DFT results

compound  space group  case  theory  calculated minimum direct band gap [eV]  measured
In2GaAl2Sb5  R3m, rhombohedral  P = 1 GPa  r2SCAN  0.275  -
cinnabar (mercury(II) sulfide)  -  uniaxially strained by +0.75% along [0001]  HSE06+D3(BJ)  2.322  unstrained HgS (red HgS, P3121): band gap = 2.1 eV